Crystal & System & Method & Remark & Change in defect formation energy at -1.5% volumetric strain under hydrostatic deformation, charge state 0 [meV] & Change in defect formation energy at +1.5% volumetric strain under hydrostatic deformation, charge state 0 [meV] & Strain-induced shift in formation energy under -2% in-plane biaxial strain on (001), charge state q = 0 [meV] & Strain-induced shift in formation energy under +2% in-plane biaxial strain on (001), charge state q = 0 [meV] & ΔE$_{form}$ (-1% strain, uniaxial stress ∥ [100], q = 0, most stable orientation) [meV] & ΔE$_{form}$ (+1% strain, uniaxial stress ∥ [100], q = 0, most stable orientation) [meV] \\
\hline
α-Al$_2$O$_3$ & calcium–lanthanum complex (Ca$_\text{Al}$–La$_\text{Al}$), most stable configuration of each charge state & HSE06 & the supercell may bias an open shell's anisotropy; not checked against measurements & 692 & -680 & 1911 & -1812 & 294 & -376 \\